TiSnS3Se (P3m1), neutral Sn-on-Ti antisite, 24-atom cell, from the pure elements | PBE+D3(BJ) | formation energy E_f: 2.87 eV
CoGe2Ni2Si4 (Imm2) | LDA (remark: doubtful: it includes the strain energy of another functional's geometry) | E_f: -0.40 eV/atom
In2GaAs3 (Cc) | LAK | hole effective mass (harmonic mean over directions): 0.118 m₀
PtRu3 (100) surface (Imm2), 6.8 Å slab | PBEsol | work function Φ: 4.91 eV
antiferrodistortive strontium titanium trioxide (100) surface, 8.3 Å slab | SevenNet-0+D3(BJ) (machine-learned potential) | surface formation energy: 1.36 J m-2
Ge2IrPd (Pmc21) | PET-OMat-S (machine-learned potential) (remark: without LO-TO splitting) | highest Γ-point phonon frequency: 246 cm-1
Co3GeSi2Ti3 (P-6) | r²SCAN | density of states within about 0.4 eV of the Fermi energy: 0.660 states/eV per atom
Cu2Se2Tl (101) surface (I4/mmm), 7.3 Å slab | r²SCAN (remark: doubtful: it includes the strain energy of another functional's geometry) | surface formation energy: 0.36 J m-2
E-phase NiSiTi (100) surface, 6.1 Å slab | PET-OMat-S (machine-learned potential) | surface formation energy: 2.46 J m-2
HfTiO4 (I41md), (110) surface, 9.4 Å film | PBEsol+U | ionization potential (IP): 7.60 eV
Pd5Cu2 (C2/m) | PBE | atomic volume: 14.5 Å³ per atom
dhcp palladium, neutral carbon interstitial defect, calculated in a cell of 36 atoms | PBEsol | density of states within about 0.4 eV of the Fermi energy: 1.613 states/eV per atom